Simulation summary

L10 PdMn (P4/mmm, no. 123), +3% [001] uniaxial strain
functional: GGA-PBEsol
calculated band-gap energy: 0.0 eV

SnNiMo (P6_3/mmc, no. 194)
functional: GGA-PBEsol
ΔE_f: 0.0 eV per atom

MnNa3H6 (R-3, no. 148), biaxially strained by -2.4% in the (11-20) plane
functional: AM05
calculated band-gap energy: 0.0 eV

Sn3NiBa (I4mm, no. 107)
functional: GGA-PBEsol
remark: without LO-TO splitting
highest Γ-point phonon frequency: 205 cm-1

Ba4P2ClBr (P2/m, no. 10)
functional: r²SCAN
ε_s: 14

Mg2SiTe4 (I-42m, no. 121)
functional: GAM
calculated minimum vertical band gap: 1.998 eV

Ga2AgGe (P4/mmm, no. 123), cell parameters taken from MgGa2Ge
functional: DFT-LDA
N(E) within ~0.2 eV of E_F: 0.366 states/eV per atom

CaLi2 (Fd-3m)
functional: GGA-PBEsol
electron-phonon coupling parameter: 0.235
electronic mean free path at room temperature: 11.51 nm

Co2SnGe2 (P-3m1)
functional: TM
remark: doubtful: the cell isn't fully relaxed
cell volume per atom: 15 A^3/atom

HgZn4Te5 (I-4m2), at 8 GPa
functional: HSE
volume change: -12.12 %

Pd2ScY (Fm-3m, no. 225)
functional: HSE
compression modulus: 102 GPa

B1 sodium bromide
functional: GW (G0W0@PBEsol)
calculated band-gap energy: 6.7 eV
lab value: band gap = 7.5 eV (NaCl structure, approximate value)

GaCsSe2 (C2/c, no. 15), at a pressure of 2 GPa
functional: GGA-PBEsol
calculated minimum vertical band gap: 2.585 eV

Cu3SbS2Te2 (Cmm2, no. 35)
functional: PET-OMat-S (machine-learned potential)
remark: without LO-TO splitting
highest Γ-point phonon frequency: 275 cm-1

Hf2SiB6 (P6/mmm, no. 191)
functional: RPA@r2SCAN
ΔE_f: -0.4 eV per atom

TiSi3C4 (Pmm2, no. 25)
functional: MS1
cell volume per atom: 11 A^3/atom